With r2SCAN+D3(BJ), we obtain for orthorhombic PdTiSi (Pnma) (remark: doubtful: it includes the strain energy of another functional's geometry) an E_form of -0.91 eV atom⁻¹.

Calculations on the (010) surface of Ca2AlBiO6 (P21/c) (8.4 Å film) with HSE06 hybrid DFT yield a calculated minimum direct energy gap of 1.964 eV.

Calculations on orthorhombic ordered FrLiZn₀.₅Hg₀.₅Se₂ (C222) with GGA-PBEsol yield an E_form of -0.98 eV atom⁻¹.

Calculations on substitutional Nb on the Ta site (Nb_{Ta}) in orthorhombic TaSi₃C₄ (Amm2) (1 in 4) with GGA-PBEsol yield a substitution energy E_sub of 0.13 eV.

With r2SCAN meta-GGA, we obtain for a (100)-oriented tetragonal Mo₅Ta₃ surface (I4mm) (11.2 Å film) a N(E) within ~0.2 eV of E_F of 0.677 states/eV per atom.

With optB88-vdW, we obtain for the (10-11) surface of Mg8ScPt6 (R-3) (12.3 Å film) a vacuum work function of 3.85 eV.

With HSE06 hybrid DFT, we obtain for a (100)-oriented orthorhombic perovskite FeNaF₃ surface (8.5 Å film) a VBM depth below vacuum of 5.34 eV.

With r2SCAN+SOC, we obtain for the (010) surface of Ba2CN2Br2 (C2/m) (11.5 Å film) an electron affinity χ of 1.19 eV.